tetragonal GaHg<sub>2</sub>Ta(101) surface in P4/mmm, tetragonal by DFT (r2SCAN) → surface energy per unit area 0.53 J m-2
tetragonal Cd<sub>2</sub>O<sub>4</sub>S<sub>2</sub>(001) surface in I-42d, tetragonal by DFT (r2SCAN) → surface energy per unit area 0.32 J m-2
α-As<sub>2</sub>Cu<sub>2</sub>O<sub>7</sub>(110) surface by r2SCAN+U → surface energy per unit area 0.61 J m-2
monoclinic O<sub>4</sub>Tl<sub>2</sub>W(201) surface in C2/m, monoclinic by r2SCAN+rVV10 → surface energy per unit area 0.33 J m-2